Simulation summary

## V_Si(H)_4 defect near the interface of a SiO2 overlayer on Si(001), model 2, 2.7 Å deep in Si, measured from interface 1
DFT-r2SCAN results
remark: one site in one model; shallow levels aren't counted
stable charge state throughout the Si band gap: 0.00 e